Computed values

We ran at 0 K, r²SCAN on β-Sc(IO3)3 (remark: relaxed again to a c axis 8% shorter than its try's) and found that its largest clamped electro-optic coefficient is 8.23 pm/V, its largest product of refractive index cubed and clamped Pockels coefficient is 54.0 pm/V and its maximum ratio of clamped n³r to the dielectric constant in the field direction is 7.20 pm/V.
We ran DFT-r2SCAN on MgCr4SiB4 (Cmmm) and found that its atomic volume is 9.5 Å³ per atom.
We ran DFT-r2SCAN on Rb3TlF6 (R-3) and found that its clamped-ion dielectric permittivity ε(∞) is 2.11, its lowest optical phonon frequency at Γ is 52 cm⁻¹ and its frequency of the highest optical mode at the Γ point (LO–TO splitting included) is 454 cm⁻¹.
We ran DFT-r2SCAN on CeCoIrSi2 (I-4m2, tetragonal) and found that its atomic volume is 16.3 Å³ per atom.
When Hg2O (Cmcm) is calculated with r²SCAN+rVV10, the crystal density is 12.04 g/cm³, the decomposition energy (negative if stable) is 40 meV/atom and the atomization energy per atom is 1.70 eV atom⁻¹.
We ran perturbation theory (r²SCAN) on Li2MgH4 (Fd-3m, cubic) (temperature: 600, bands: hse06, carriers: holes, doping: 21) and found that its high-frequency dielectric constant ε∞ used in the AMSET calculation is 3.6.
We ran an independent-particle absorption spectrum (r²SCAN, shifted to HSE06's gap) on RbLiSn2P2 (P-3m1, trigonal) (gap: HSE06, wavelength: 589, thickness: 500) and found that its calculated offset of the absorption edge above Eg is 0.24 eV, its polarization anisotropy of the absorption onset is 0.96 eV, its absorption coefficient at 589 nm is 16.99 per μm, its theoretical maximum solar cell efficiency for a film 500 nm thick is 18.3 %, its refractive index at 589 nm is 3.77 and its optical birefringence at 589 nm is 1.028.
When Sr4CoTaO8 (Cmmm) is calculated with r²SCAN, of the electrons alone, at long wavelengths, the optical refractive index is 2.140 and the birefringence δ is 0.051.
When ScTcC2 (P63/mmc) is calculated with DFT-r2SCAN, the shear modulus is 178 GPa and the tensile modulus is 437 GPa.
When ScTa2O2N3 (Cmcm) is calculated with DFT-HSE06, the calculated direct band gap is 2.62 eV.
We ran optB86b-vdW on GeAs4Te7 (P-3m1, trigonal) and found that its magnetization M is 0.00 Bohr magnetons per atom.
When Tl4Nb2O7 (P-3m1) is calculated with G0W0 with spin-orbit coupling, the calculated VBM–CBM gap is 3.87 eV.
We ran r²SCAN+rVV10 on β-AuSe and found that its magnetization M is 0.00 Bohr magnetons per atom.
We ran DFT-HSE06 on NaNbWO6 (R3, rhombohedral) and found that its calculated VBM–CBM gap is 3.78 eV.
When Ga3Al (Cm) is calculated with DFT-r2SCAN, the r2SCAN resistivity of a square wire of width 8 nm at 300 K is 20.8 micro-ohm cm.
We ran r²SCAN+rVV10 on Rb2Cd3SnBi4 (P-4m2, tetragonal) and found that its width of the hyperbolic energy window is 0.00 eV, its chroma is 7, its CIELAB lightness is 74, its redness (a*) is -6, its yellowness (b*) is -2 and its smallest principal value of ħω_p is 1.87 eV.